Q: What does DFT (r2SCAN) give for AlInPt (F4̄3m)?
A: The formation energy is -0.70 eV per atom.

Task: estimate the HSE06+D3 result for CdSrSbBr (P3̄m1).
Answer: calculated least direct gap 1.29 eV, density 5.32 g/cm³ and energy above competing phases 40 meV/atom

Task: estimate the hybrid DFT (HSE06) result for hydrogen peroxide (P4₁2₁2) (remark: without LO-TO splitting).
Answer: highest zone-center phonon 3477 cm⁻¹

Q: What does DFT (r2SCAN) give for In₂Ba₃N₄ (C2/c)?
A: The calculated band gap is 1.53 eV.